Computed values

Al2BP3 in Imm2, (100) surface, 7.2 Å film | PBEsol | electron affinity χ: 4.8 eV
Bi₂S₂Te in R3̄m, No. 166, ultrathin sheet, 3-layer | r2SCAN+rVV10 | electron affinity χ: 4.9 eV
(110) Ge₅Te₆ surface in C2/m, No. 12, film 11.6 angstroms in thickness | mTASK | electron affinity χ: 4.1 eV
CdCl2-type CdBr₂, ultrathin sheet, 2-layer | LDA | electron affinity χ: 4.6 eV
(112̄0) Ga₃BN₃P surface in P3m1, No. 156, film 7.9 angstroms in thickness | HISS | electron affinity χ: 3.4 eV
(010) Cd₂HgS₃ surface in Cmc2₁, No. 36, film 10.8 angstroms in thickness | vdW-DF2 | electron affinity χ: 4.8 eV
(110) baddeleyite-type HfO₂ surface, film 3.6 angstroms in thickness | HSE06 | electron affinity χ: 2.1 eV; vs observed: HfO2 (phase not stated): electron affinity = 2.5 eV
(001) inverse trirutile WV₂O₆ surface, film 4.3 angstroms in thickness | HSE06 (remark: doubtful) | electron affinity χ: 2.9 eV
(001) SiO₂ surface in P2₁/c, No. 14, film 4.1 angstroms in thickness | r2SCAN+D3(BJ)-ATM | electron affinity χ: 2.3 eV; vs observed: SiO2 (amorphous): electron affinity = 0.9 eV (300 K, approximate)
(100) Ca₄PbTe₅ surface in I4/mmm, No. 139, film 9.0 angstroms in thickness | LDA | electron affinity χ: 3.3 eV
CdHg4S2Se3 in Imm2, (010) surface, 8.5 Å film | r2SCAN | electron affinity χ: 4.7 eV
(010) LiSrAs surface in Pnma, No. 62, film 4.5 angstroms in thickness | r2SCAN+rVV10 | electron affinity χ: 2.3 eV